Computed values

DFT (PBEsol) predicts that Mn3PtPdNi7 [Pmmm] has a density of states within about 0.4 eV of the Fermi level of 1.117 states/eV per atom, a spin polarisation near the Fermi level of 9.57 % and a largest spin moment on one atom of 3.288 μB.
DFT-LDA gives MnPd₈ [I4/mmm] (ferromagnetic order) a density of states within about 0.4 eV of the Fermi level of 1.331 states/eV per atom, a spin polarisation near the Fermi level of 18.17 % and a largest spin moment on one atom of 3.545 μB.
WC gives LiSe₂ [Pa3̄] a density of states within about 0.4 eV of the Fermi level of 0.833 states/eV per atom.
LAK gives Cu₂Ca₃O₄Cl₂ [I4/mmm] (+2% (100) biaxial strain) a density of states within about 0.4 eV of the Fermi level of 0.144 states/eV per atom.
DFT (PBEsol) gives Ag₃Ni₁₂Co [P4/mmm] a density of states within about 0.4 eV of the Fermi level of 1.448 states/eV per atom, a spin polarisation near the Fermi level of -55.52 % and a largest spin moment on one atom of 1.802 μB.
r2SCAN meta-GGA gives MgCu2O3 [Pmmn] (+6.75% shear strain between [001] and [010]) a density of states within about 0.4 eV of the Fermi level of 0.355 states/eV per atom, an energy relative to the unstrained cell of 5.484 meV/atom and a shear stress of 2.635 GPa.
DFT (PBEsol) gives Pt₉FeMo₂ [P4/mmm] (remark: doubtful) a density of states within about 0.4 eV of the Fermi level of 1.064 states/eV per atom, a spin polarisation near the Fermi level of -36.37 %, a shear modulus (Hill average) of 110.3 GPa, a Young's modulus (Hill average) of 292.2 GPa, an elastic constant C11 of 380.7 GPa and an elastic constant C12 of 224.2 GPa.
revTPSS gives NiCo₃V₂Si₆ [R3m] a density of states within about 0.4 eV of the Fermi level of 0.428 states/eV per atom.
r2SCAN meta-GGA predicts that ScMnS3 [Pnma] has a density of states within about 0.4 eV of the Fermi level of 0.192 states/eV per atom, a spin polarisation near the Fermi level of 98.60 % and a largest spin moment on one atom of 3.816 μB.
r2SCAN meta-GGA gives AgGaTe2 [Amm2] (-2.4% uniaxial strain along [010], other dimensions held) a density of states within about 0.4 eV of the Fermi level of 0.229 states/eV per atom, an energy relative to the unstrained cell of 3.410 meV/atom and a uniaxial stress, positive in tension of -1.482 GPa.
r2SCAN meta-GGA predicts that Ti2TaMoC3 [P-1] (+0.5% biaxial strain in the (010) plane) has a density of states within about 0.4 eV of the Fermi level of 0.418 states/eV per atom, an energy relative to the unstrained cell of 0.849 meV/atom and a mean in-plane stress, positive in tension of 2.262 GPa.
r2SCAN meta-GGA predicts that Pt₄Se [P4̄2₁c] has a density of states within about 0.4 eV of the Fermi level of 0.569 states/eV per atom.